According to optB88-vdW//r²SCAN+rVV10, the reaction O-H* + HfCp(NMe2)3 → O-Hf(C5H5)(NMe2)2* + HNMe2 (HfCp(NMe2)3 = (cyclopentadienyl)tris(dimethylamido)hafnium) at a full inhibitor layer of (dimethylamino)trimethylsilane (bound by SiMe3(NMe2) + H* → SiC3H9* + C2H7N; 2.8 per nm²) on a-SiO2 with an OH site density of 4.1 sites/nm² (cell footprint 1.45 nm²) (remark: not checked against measurements; one patch of a glass that a learned potential made; the slab has a lower form) has a reaction energy between isolated reactants and isolated products of 0.47 eV. According to optB88-vdW//r²SCAN+rVV10, the reaction Mo(cht)(CO)3 → C10H7MoO3* + H* (by C-H scission; Mo(cht)(CO)3 = tricarbonyl(cycloheptatriene)molybdenum) on clean (001) surface of C54-type TiSi2 (cell footprint 1.57 nm²) (remark: not checked against measurements; other bonds change too; the slab has a lower form) has a ΔE_rxn (separated reactants → adsorbed products) of -2.11 eV. According to RPBE//rev-vdW-DF2, cyclo[CCCCHCHCH]* → CCHCHCHCC* on the Al-terminated (100) slab of RuAl (remark: not checked against measurements) has a ΔE of reaction with adsorbates at infinite separation of 1.68 eV. At the RPBE//r²SCAN+rVV10 level, the reaction Sn (second layer) + Si (top layer) → Sn (top layer) + Si (second layer) (direct exchange between the top two layers; the two bonded atoms swap places directly, with no adatom or vacancy to help) on chlorine-passivated silicon (001) 2×1 surface at −3.0% strain parallel to the surface (cell cross-section 2.22 nm² parallel to the surface) (remark: not checked against measurements) shows an E_rxn of -0.17 eV. At the r²SCAN+rVV10//rev-vdW-DF2 level, dissociation of cyclo[CH2CH2CH2CHCH]* into cyclo[CH2CH2CHCHCH]* and H* on the Ru/Si-terminated (110) slab of CsCl-type RuSi (remark: not checked against measurements) shows a ΔE of reaction with adsorbates at infinite separation of 0.46 eV. At the rev-vdW-DF2 level, the reaction Mo(CH2CHCH2)(CO)* → Mo(CH2CHCH2)* + CO* on Mo(111) (remark: this method puts whole depositions too far uphill) shows a ΔE of reaction with adsorbates at infinite separation of -0.13 eV. According to optB88-vdW//rev-vdW-DF2, the reaction Ir(MeCp)(cod)* → Ir(cod)* + (MeCp)* on Ir(211) (cod: 1,5-cyclooctadiene) (remark: this method puts whole depositions too far uphill) has a ΔE of reaction with adsorbates at infinite separation of -1.60 eV. At the r²SCAN+rVV10//rev-vdW-DF2 level, the elementary step PH3* → PH2* + H* on the Ni-terminated (100) surface of δ-Ni2Si (axes b < a < c) (remark: not checked against measurements) shows a ΔE of reaction with adsorbates at infinite separation of -0.49 eV. At the rev-vdW-DF2 level, the reaction Ni(EtCp)* → Ni(cyclo[C(CHCH3)CHCHCHCH])* + H* on Ni/Si-terminated NiSi(111) (remark: this method puts whole depositions too far uphill) shows a ΔE of reaction with adsorbates at infinite separation of -0.65 eV. At the RPBE//rev-vdW-DF2 level, the reaction H2* + Br* → HBr* + H* on Si-terminated tetragonal MoSi2(112) (remark: not checked against measurements) shows a ΔE of reaction with adsorbates at infinite separation of 0.83 eV. According to r²SCAN+rVV10//rev-vdW-DF2, CH2NH2* → CH2NH* + H* on Al/Ir-terminated IrAl(110) (remark: not checked against measurements) has a ΔE of reaction with adsorbates at infinite separation of -0.30 eV. According to RPBE//rev-vdW-DF2, the elementary step Ru(CH3C(CH)C(CH2)CH3)(ads) → Ru(ads) + CH3C(CH)C(CH2)CH3(ads) on the Ru(10-15) surface (remark: this method puts whole depositions too far uphill) has a ΔE of reaction with adsorbates at infinite separation of 0.35 eV. At the rev-vdW-DF2 level, CCHCHCHC* → CCHCHCC* + H* on Al/Rh-terminated RhAl(110) (remark: not checked against measurements) shows a ΔE of reaction with adsorbates at infinite separation of 0.52 eV. According to optB88-vdW//rev-vdW-DF2, CNH* → NH* + C* on Rh(111) (remark: not checked against measurements) has a ΔE of reaction with adsorbates at infinite separation of -0.26 eV. According to r²SCAN+rVV10//rev-vdW-DF2, the surface reaction N(CH3)2(a) → CH3NCH2(a) + H(a) on the Si termination of HfSi(210) (unit cell axes b < c < a) (remark: not checked against measurements) has a ΔE of reaction with adsorbates at infinite separation of 0.19 eV. At the optB88-vdW//r²SCAN+rVV10 level, the reaction N-H* + HfCl4 → N-HfCl3* + HCl at a full inhibitor layer of 1,2,4-triazole (bound by triazole + NH2* → C2H2N3* + NH3; 3.4 per nm²), less one molecule per cell, on amorphous Si3N4 with 4.3 NH2 and 4.3 NH per 100 Å² of surface (cell footprint 1.16 nm²) (remark: not checked against measurements; its edge-sharing tetrahedra may be unusually reactive; one patch of a glass that a learned potential made; the slab has a lower form) shows a ΔE_rxn (separated reactants → adsorbed products) of 0.21 eV and a reaction energy between isolated reactants and isolated products of 0.50 eV. At the RPBE//rev-vdW-DF2 level, splitting of CH2NH2* into co-products CH2* and NH2* on the (111) face of nickel (remark: not checked against measurements) shows a ΔE of reaction with adsorbates at infinite separation of 0.05 eV. At the RPBE//rev-vdW-DF2 level, the conversion of adsorbed Al(CH3)2Cl and adsorbed TaI5 into adsorbed Al(CH3)2ClI and adsorbed TaI4 on Al-terminated Al3Ta(110) (remark: this method puts whole depositions too far uphill) shows a ΔE of reaction with adsorbates at infinite separation of -1.17 eV. At the RPBE//r²SCAN+rVV10 level, the reaction CH3* + H* → CH4(g) (recombinative desorption) at two neighbouring rebonded atoms at a step's foot (Ge-CH3 and Ge-H) on stepped silicon (001)-(2×1) surface, rebonded SB edge structure, all other surface sites capped by H (cell cross-section 4.73 nm² parallel to the surface) (remark: not checked against measurements; a state with two lone dangling bonds may have a lower, spin-polarized form) shows a reaction energy including product desorption of 0.86 eV, an energy of reaction to the adsorbed products (desorption not included) of 0.94 eV and a product desorption energy of -0.08 eV. At the rev-vdW-DF2//r²SCAN+rVV10 level, the reaction Ru(tmm)(CO)3 → C7H5O3Ru* + H* (by C-H scission; Ru(tmm)(CO)3 = tricarbonyl(trimethylenemethane)ruthenium) at a full inhibitor layer of trimethoxy(propyl)silane (bound by Si(nPr)(OMe)3 → SiC5H13O2* + CH2O* + ½ H2; 2.0 per nm²) on W (110), bare (cell footprint 1.48 nm²) (remark: not checked against measurements; the inhibitors move aside, over an unknown barrier) shows a ΔE_rxn (separated reactants → adsorbed products) of 0.39 eV. According to optB88-vdW//rev-vdW-DF2, the reaction Ti(NH3)F3* → Ti(NH3)F2* + F* on N/Ti-terminated TiN(100) (remark: this method puts whole depositions too far uphill) has a ΔE of reaction with adsorbates at infinite separation of 0.68 eV. At the rev-vdW-DF2 level, the reaction CN* → C* + N* on N-terminated ε-TaN(10-11) (remark: not checked against measurements) shows a ΔE of reaction with adsorbates at infinite separation of 0.22 eV. According to rev-vdW-DF2, the breakup of surface-bound Al(N(CH3)2)Br2 into surface-bound Al(N(CH3)2)Br and one Br adatom on aluminum-terminated gamma-TiAl(110) (remark: this method puts whole depositions too far uphill) has a ΔE of reaction with adsorbates at infinite separation of 0.10 eV. According to rev-vdW-DF2, the elementary step Mo(N(CH3)2)(NH2)* → Mo(NH2)* + N(CH3)2* over β-Mo2N(001) with mixed Mo/N termination (remark: this method puts whole depositions too far uphill) has a ΔE of reaction with adsorbates at infinite separation of 0.99 eV.